Computed values

[DFT-r2SCAN] OsSi in Pm-3m: E_form = -0.35 eV/atom; vs measured: OsSi (P213): formation enthalpy -65.2 kJ/mol (298 K)
[DFT-r2SCAN] Rb3KLi2Fe2F12 in P4/nmm: E_form = -2.97 eV/atom
[DFT-HSE06] trigonal GdAu3O6 in P-3, trigonal: E_form = -0.94 eV/atom
[DFT-r2SCAN] triclinic Gd3Y13O24 in P1, triclinic: E_form = -3.84 eV/atom
[r²SCAN+U] V3SiB6O12NI in I-4c2: E_form = -2.37 eV/atom
[DFT-r2SCAN] rhombohedral MgSnN2 in R-3m, rhombohedral: E_form = -0.44 eV/atom
[DFT-r2SCAN] YCoGe in P4/nmm: E_form = -0.65 eV/atom
[DFT-r2SCAN] monoclinic ZnTi2N3 in C2/m, monoclinic: E_form = -1.27 eV/atom